HSE06 on r2SCAN+rVV10 geometries predicts that polar orthorhombic (Pca21) HfO$_2$ with Ca on 3.12% of the cation sites and compensating vacancies on 1.56% of the O sites (ε = -3% (biaxial), (111) film, Hf$_{31}$CaO$_{63}$ SQS supercell, uniform P reversal, oxygen moving across the cation planes via a Pbcm structure) (remark: not checked against measurements) has a polarization switching barrier of 160.5 meV per formula unit. r²SCAN predicts that the polar o-phase of Hf$_{0.75}$Zr$_{0.25}$O$_2$ (Pca2₁) (stress-free, one Hf$_{24}$Zr$_8$O$_{64}$ SQS, most favourable unconstrained ferroelectric reversal path identified in a cell of 32 f.u.) (remark: not checked against measurements) has a polarization switching barrier of 63.3 meV per formula unit. PBEsol predicts that polar orthorhombic (Pca21) HfO2 with Sr on 3.12% of the cation sites and compensating vacancies on 1.56% of the O sites ((111) film at -3% biaxial strain, one quasi-random Hf31SrO63 cell, lowest unconstrained path found for polarization reversal in 32 formula units) (remark: not checked against measurements; the path passes a structure below both polar states) has a polarization switching barrier of 21.8 meV per formula unit. r2SCAN+rVV10 predicts that the polar o-phase of Hf$_{0.5}$Zr$_{0.5}$O$_2$ (Pca2₁) ((001) film with ε$_{xx}$ = ε$_{yy}$ = -3% in the film plane, one Hf$_{16}$Zr$_{16}$O$_{64}$ SQS supercell, all polar units switched together via the tetragonal phase) (remark: not checked against measurements) has a polarization switching barrier of 68.5 meV per formula unit and a spontaneous polarization P$_s$ (half the switched charge along c) of 63.9 μC/cm2. LDA gives Er-doped wurtzite GaN with Er on 8.33% of cation sites (stress-free, one Ga$_{44}$Er$_4$N$_{48}$ SQS, most favourable unconstrained ferroelectric reversal path identified in a cell of 48 f.u.) (remark: not checked against measurements) a polarization switching barrier of 105.0 meV per formula unit. HSE06 on r2SCAN+rVV10 geometries gives polar orthorhombic (Pca21) Hf0.5Zr0.5O2 with La on 12.5% of the cation sites and Ta on 12.5% of the cation sites (stress-free, one quasi-random Hf12Zr12La4Ta4O64 cell, uniform polarization reversal through the tetragonal structure) (remark: not checked against measurements; the polar phase is strongly distorted) a polarization switching barrier of 33.0 meV per formula unit. LDA gives wurtzite GaN with Be on 6.25% of the cation sites and compensating vacancies on 2.08% of the N sites (stress-free, one Ga$_{45}$Be$_3$N$_{47}$ SQS, most favourable unconstrained ferroelectric reversal path identified in a cell of 48 f.u.) (remark: not checked against measurements) a polarization switching barrier of 113.4 meV per formula unit. r²SCAN predicts that Mg/Ti co-substituted wurtzite AlN with cation-site fractions of 8.33% Mg and 8.33% Ti ((0001) thin film, in-plane biaxial strain -3%, one Al$_{40}$Mg$_4$Ti$_4$N$_{48}$ quasirandom supercell, homogeneous ferroelectric switching along the path through the planar h-BN-like configuration) (remark: not checked against measurements) has a polarization switching barrier of 568.4 meV per formula unit, a ΔE between final and initial polarization states, E$_{final}$ − E$_{initial}$, with dopants kept on their original sites of 5.7 meV per formula unit and a spontaneous polarization P$_s$ (half the switched charge along c) of 144.2 μC/cm2. HSE06 on r2SCAN+rVV10 geometries predicts that polar orthorhombic (Pca21) HfO$_2$ with Dy on 12.5% of the cation sites and compensating vacancies on 3.12% of the O sites (stress-free, one Hf$_{28}$Dy$_4$O$_{62}$ SQS, most favourable unconstrained ferroelectric reversal path identified in a cell of 32 f.u.) (remark: not checked against measurements) has a polarization switching barrier of 35.1 meV per formula unit. r2SCAN+rVV10 predicts that wurtzite GaN with Sc on 4.17% of the cation sites (stress-free, one quasi-random Ga46Sc2N48 cell, lowest unconstrained path found for polarization reversal in 48 formula units) (remark: not checked against measurements) has a polarization switching barrier of 116.2 meV per formula unit. LDA predicts that polar orthorhombic (Pca21) ZrO2 with Y on 6.25% of the cation sites and compensating vacancies on 1.56% of the O sites ((001) film at +2% biaxial strain, one quasi-random Zr30Y2O63 cell, lowest unconstrained path found for polarization reversal in 32 formula units) (remark: not checked against measurements; the path passes a structure below both polar states) has a polarization switching barrier of 15.8 meV per formula unit. LDA gives polar orthorhombic (Pca21) ZrO$_2$ with Co on 3.12% of the cation sites and compensating vacancies on 1.56% of the O sites (stress-free, one Zr$_{31}$CoO$_{63}$ SQS, homogeneous ferroelectric reversal along the tetragonal-mediated path) (remark: not checked against measurements) a polarization switching barrier of 27.1 meV per formula unit, a ΔE between final and initial polarization states, E$_{final}$ − E$_{initial}$, with dopants kept on their original sites of 8.2 meV per formula unit and a spontaneous polarization P$_s$ (half the switched charge along c) of 51.8 μC/cm2.